MgCd₂In₂SiO₈ in Cm was studied in rSCAN (remark: doubtful: it includes the strain energy of another functional's geometry), where its formation energy referenced to the Cm phases of Cd₃In₂SiO₈ and Mg₃In₂SiO₈ equals 3.830 meV/atom.

Within DFT-PBE, Mg2CdIn2SiO8 in Cm (remark: doubtful: the cell and its end members may not have kept one structure) is found to have a formation energy referenced to the Cm phases of Cd₃In₂SiO₈ and Mg₃In₂SiO₈ of 6.204 meV/atom.